formula & theory & remark & R_Rh–Cl (reacting bond in reactant 1) [angstrom] & MBO of the reacting Rh–Cl bond in reactant 1 & net charge on the Rh atom in reactant 1 by Hirshfeld partitioning [e] \\
\hline
protonolysis reaction RhCl3(g) + HCOOH(g) → Rh(HCOO)Cl2(g) + HCl(g) & ωB97X-D3(BJ) & a ground state's spin is unsure & 2.16 & 1.09 & 0.47 \\